We ran HSE06 on r2SCAN geometries on a Zn atom (bonded to 4 O; 1.91 Å from the defect) at an O vacancy (charge +2; the missing O was bonded to 2 In and 2 Zn; nearest metals Zn at 1.9 Å, In at 2.2 Å, In at 2.3 Å, Zn at 2.6 Å and Ga at 3.2 Å) in a-InGaZnO (In:Ga:Zn = 5:1:6) (remark: such values missed their lab check; a learned potential made the glass) and found that its nuclear quadrupole coupling constant C_Q of ⁶⁷Zn is 19.2 MHz. When the aqueous conversion of [MoO2(C4H5O6)(OH)(H2O)] (distorted octahedral, singlet, ligand bound by 1 alcohol OH and 1 carboxyl O, protonated at alcohol O, carboxyl O and coordinated alcohol O) to [MoO2(C4H5O6)(OH)] (octahedral, singlet, ligand bound by 1 alcohol O and 2 carboxyl O, protonated at alcohol O and carboxyl O ×2) (balanced by liquid water; ligand, in any protonation state: L-tartrate) is calculated with PBE0-D3(BJ)/SMD//B3LYP-D4 with no outer waters (remark: not checked against measurements), the standard Gibbs energy change (ΔG°, 25 °C) is 12.1 kJ/mol. We ran ωB97M-V/SMD//B3LYP-D4 with no outer waters on [NbOCl(OH)₃(H₂O)]- (solvent: water) (distorted octahedral, singlet) and found that its Nb–Cl Wiberg bond index is 0.27, its Nb–O(oxo) WBI is 1.78, its lowest Nb–hydroxide bond order (Wiberg) is 0.76, its highest Wiberg bond index (WBI) between Nb and a hydroxide ligand is 0.81 and its Nb–OH2 Wiberg bond index is 0.25. When the Cu_n cluster (n = 5) on a clean wurtzite ZnO(101̄0) slab (lowest form found, unreacted with the surface) is calculated with rev-vdW-DF2 (remark: the same calculation in r2SCAN+rVV10 missed its lab check), the energy gain per atom on clustering of isolated adatoms (positive if clustering is favourable) is 0.82 eV, the binding energy of one atom to the rest of the adsorbed cluster, relative to an isolated adatom (positive if bound) is 1.05 eV, the energy per atom relative to the bulk metal is 0.99 eV, the per-atom atomization energy of the supported cluster, to free atoms and the bare surface is 2.61 eV and the ΔE of fission into supported clusters of size 3 and 2 is 0.94 eV. When As on S's site in zinc-blende ZnS in F-43m is calculated with r2SCAN, the net atomic charge of As from Bader analysis, defect charge state -1 is -0.86 e. When the exchange reaction GeCl₄(g) + BH₃(g) → GeHCl₃(g) + BH₂Cl(g) is calculated with r2SCAN-D4//ωB97X-D3(BJ) (remark: not checked against measurements), the activation enthalpy at 298 K relative to the separated reactants on the singlet surface is 27.1 kJ/mol. When the reaction CH₃C(CH₂)(CH₃)NH₂* + O* → CH₃C(CH)(CH₃)NH₂* + OH* on the Ru(0001) surface is calculated with RPBE//rev-vdW-DF2, the E_TS − E_IS, with the reactants adsorbed separately as the initial state is 1.40 eV. When carbon-doped InP (F-43m) with a dopant concentration of 7.3×10²⁰ atoms/cm³ (3.7% of the phosphorus replaced) (periodic array of neutral dopants, at the undoped r2SCAN+rVV10 lattice, no spin-orbit coupling) is calculated with r2SCAN (remark: not checked against measurements), the distance of the Fermi level below the top of the valence band when as many holes are added to the undoped host's rigid bands is 0.196 eV and the DOS at the Fermi level in the rigid-band approximation (undoped host, same hole density) is 5.7e+21 per eV per cm³.